DFT results

When BiCu2CsCl6 [R-3] (ε_[0001] = -1%, uniaxial) is calculated with EV93, the theoretical direct gap Eg,dir is 2.169 eV. We ran r2SCAN on PbCd2S2Te [I-4m2] (keeping the Cd2HgS2Te lattice) and found that its theoretical direct gap Eg,dir is 1.244 eV. When LaKO2 [R-3m] is calculated with AM05, the theoretical direct gap Eg,dir is 3.852 eV. We ran HSE06 on AgCu3Ba2O4 [C2/m] (ε_[010] = -2%, uniaxial) and found that its theoretical direct gap Eg,dir is 2.926 eV. We ran PBEsol+D3(BJ) on Ga2InN3 [P3m1] and found that its theoretical direct gap Eg,dir is 0.442 eV. We ran GW (G0W0 from HSE06) on Ga3BP4 [R3m] (under uniaxial strain of +2% in the [0001] direction, other dimensions fixed) and found that its theoretical direct gap Eg,dir is 1.871 eV. When AlB4N3P2 [R3m] (-1% biaxial strain parallel to (0001)) is calculated with TASK, the theoretical direct gap Eg,dir is 1.677 eV. When MoMgTeO6 [P312] (keeping the MgMnTeO6 lattice) is calculated with HSE06, the theoretical direct gap Eg,dir is 1.441 eV. We ran DD-r2SCANH on Zn3MgSe3Te [P3m1] (-0.5% biaxial strain parallel to (11-20)) and found that its theoretical direct gap Eg,dir is 1.958 eV. We ran mBEEF on BiLiSr [I41md] and found that its theoretical direct gap Eg,dir is 0.853 eV. We ran HSE06 on Ga4AlP4As [Imm2] (+1.6% biaxial strain in the (010) plane) and found that its theoretical direct gap Eg,dir is 2.043 eV. When Lu2Ba2O5 [P4/mmm] (under 12 GPa pressure) is calculated with vdW-DF-cx, the theoretical direct gap Eg,dir is 2.089 eV. We ran DD-RSH-CAM+SOC on CaO [P42/mnm] and found that its theoretical direct gap Eg,dir is 6.434 eV. Experiment gives CaO (phase not stated) a smallest direct gap of 6.93 eV (85 K, from exciton states). We ran r2SCAN on SnSiSe4 [I-4] and found that its theoretical direct gap Eg,dir is 2.078 eV. When Mg3ZnO4 [R-3m] (-1% uniaxial strain along [0001]) is calculated with r2SCAN, the theoretical direct gap Eg,dir is 4.212 eV. We ran WC on ordered CaSe0.25Te0.75 [Cmmm] and found that its theoretical direct gap Eg,dir is 1.579 eV.